Mo(S) Σ3 (112)/[1-10] symmetric tilt grain boundary, bcc Mo host with S at the boundary, segregation site: most open Mo, boundary area per solute atom = 0.73 nm² by r2SCAN (remark: this method missed its lab check) -> segregation energy from substitutional solution in bulk molybdenum (negative when the solute is bound) -0.26 eV
Cu at the Mo(001)/TiN(001) coincidence interface, interfacial solute density of one atom per 0.79 nm², 8:9 surface cells in coincidence at 45°, TiN side strained by -0.7% and -0.7% by PBEsol (remark: not checked against measurements; an idealized interface, with no sites tried inside the TiN) -> lowest segregation energy, referenced to a substitutional site in bulk Mo (negative values favour segregation) -2.23 eV
aluminum at the coincidence-lattice interface of molybdenum (110) with the (0001) face of β-phase Si3N4, interfacial solute density of one atom per 1.05 nm², 15:2 surface cells in coincidence at 19.5°, Si3N4 side strained by 3.6% and 1.5% by RPBE (remark: not checked against measurements; an idealized interface, with no sites tried inside the Si3N4) -> lowest segregation energy, referenced to a substitutional site in bulk Mo (negative values favour segregation) -0.32 eV